Calculated properties

crystal	space group	system	method	strain normal to the (001) plane [%]
ZnCu2Ni	P4/mmm	(001)-plane biaxial strain: +2%	PBEsol	-2.497